DFT results

At the PBE0-D3(BJ)//ωB97X-D3(BJ) level, gaseous Te(iPr)F (name: fluoro(isopropyl)tellurium) (remark: not checked against measurements) shows a vertical ionisation energy (VIE) of 8.19 eV, an adiabatic ionization energy of 8.12 eV, an electron affinity at the fixed neutral geometry of 0.31 eV, an adiabatic electron affinity (AEA) of 1.02 eV and an E(neutral) − E(anion) at the anion's equilibrium geometry of 1.92 eV.

According to B2GP-PLYP-D3(BJ)//ωB97X-D3(BJ), gaseous RhHCl (name: chlorohydridorhodium) (remark: not checked against measurements) has a vertical ionisation energy (VIE) of 9.39 eV, an adiabatic ionisation potential (AIP) for forming the rearranged cation of 7.96 eV and an adiabatic electron affinity (AEA) of 2.19 eV.

At the ωB97M-V//ωB97X-D3(BJ) level, gaseous PH2(vinyl) (name: vinylphosphine) (remark: not checked against measurements) shows a vertical ionisation energy (VIE) of 9.77 eV and an adiabatic ionization energy of 8.70 eV.

According to CCSD(T)//ωB97X-D3(BJ), gaseous SbCl2(OEt) (name: dichloro(ethoxo)antimony) (remark: not checked against measurements) has a vertical ionisation energy (VIE) of 10.43 eV, an adiabatic electron affinity (AEA) of 1.41 eV and an E(neutral) − E(anion) at the anion's equilibrium geometry of 3.19 eV.

At the ωB97M-V//ωB97X-D3(BJ) level, gaseous CuCp(CO) (name: carbonyl(cyclopentadienyl)copper) (remark: not checked against measurements) shows a vertical ionisation energy (VIE) of 8.02 eV and an adiabatic ionization energy of 7.78 eV.

At the PBE0-D3(BJ)//ωB97X-D3(BJ) level, gaseous RhH(chd) (name: (1,3-cyclohexadiene)hydridorhodium) (remark: not checked against measurements) shows a vertical ionisation energy (VIE) of 7.30 eV, an adiabatic ionisation potential (AIP) for forming the rearranged cation of 6.41 eV, an electron affinity at the fixed neutral geometry of 0.39 eV, an adiabatic electron affinity (AEA) of 0.76 eV and an E(neutral) − E(anion) at the anion's equilibrium geometry of 0.98 eV.

According to CCSD(T)//ωB97X-D3(BJ), gaseous SO (name: sulfur monoxide) (remark: not checked against measurements) has a vertical ionisation energy (VIE) of 10.31 eV, an adiabatic ionization energy of 10.26 eV, an electron affinity at the fixed neutral geometry of 0.89 eV and an E(neutral) − E(anion) at the anion's equilibrium geometry of 1.21 eV.

According to PBE0-D3(BJ)//ωB97X-D3(BJ), gaseous ZrCp(NMe2)2 (name: (cyclopentadienyl)bis(dimethylamido)zirconium) (remark: not checked against measurements) has a vertical ionisation energy (VIE) of 5.37 eV and an adiabatic ionization energy of 5.21 eV.

According to r2SCAN-D4//ωB97X-D3(BJ), gaseous Sn(NEtMe) (name: (ethylmethylamido)tin) (remark: not checked against measurements) has a vertical ionisation energy (VIE) of 6.35 eV, an adiabatic ionization energy of 6.16 eV, an electron affinity at the fixed neutral geometry of 0.59 eV, an adiabatic electron affinity (AEA) of 0.79 eV and an E(neutral) − E(anion) at the anion's equilibrium geometry of 1.02 eV.

At the PBE0-D3(BJ)//ωB97X-D3(BJ) level, gaseous VOBr (name: bromooxovanadium) (remark: not checked against measurements) shows a vertical ionisation energy (VIE) of 9.29 eV, an adiabatic ionization energy of 8.73 eV, an electron affinity at the fixed neutral geometry of 1.74 eV, an adiabatic electron affinity (AEA) of 1.87 eV and an E(neutral) − E(anion) at the anion's equilibrium geometry of 1.99 eV.

At the B2GP-PLYP-D3(BJ)//ωB97X-D3(BJ) level, gaseous ZnEt(NEt2) (name: (diethylamido)(ethyl)zinc) (remark: not checked against measurements) shows a vertical ionisation energy (VIE) of 7.35 eV and an adiabatic ionization energy of 7.13 eV.

At the r2SCAN-D4//ωB97X-D3(BJ) level, gaseous La(OMe)2 (name: dimethoxolanthanum) (remark: not checked against measurements) shows a vertical ionisation energy (VIE) of 4.95 eV, an adiabatic ionization energy of 4.78 eV, an electron affinity at the fixed neutral geometry of 0.46 eV, an adiabatic electron affinity (AEA) of 0.45 eV and an E(neutral) − E(anion) at the anion's equilibrium geometry of 0.51 eV.